First-principles data

We ran GGA-PBEsol on the (100) surface of RbK2OsO4 (space group I-4m2) (9.5 Å film) and found that its magnetic moment is 0.1 μB per atom.
When the neutral V(Cu) defect in Ba2AuCu (space group Pmc21) (32-atom host supercell) is calculated with BEEF-vdW, the density of states within about 0.4 eV of the Fermi level is 0.713 states/eV per atom.
We ran GGA-PBEsol on the Ag(Rh) defect in YbRh2 (space group Fd-3m) (site fraction 1/16) and found that its spin polarisation near the Fermi level is -23.33 % and its largest spin moment on one atom is 0.237 μB.
We ran HSE on the Cu(Ni) defect (4-fold site) in Sr2RhNi3Sb4 (space group C222) (site fraction 1/9) and found that its density of states within about 0.4 eV of the Fermi level is 0.415 states/eV per atom.
When the S(O) defect (site 1 of 3) in CuB2SnO6 (space group P-1) (site fraction 1/18) is calculated with SOGGA11, the calculated widest gap near the Fermi level is 1.965 eV and the calculated gap between filled and empty levels is 0.104 eV.
When the neutral Pt(i) defect in Pt2B (space group Fddd) (supercell of 24 atoms, under boron-rich conditions) is calculated with HSE (remark: doubtful: it includes the strain energy of another functional's geometry), the formation energy is 2.7 eV.
When a neutral In vacancy in MnCo4In (space group F-43m) (24-atom cell) is calculated with r²SCAN+rVV10, the density of states within about 0.4 eV of the Fermi level is 0.816 states/eV per atom, the spin polarisation near the Fermi level is -58.60 % and the largest spin moment on one atom is 3.857 μB.
We ran r²SCAN+rVV10 on LaPtSbO6 (space group P312) and found that its calculated band gap is 2.9 eV.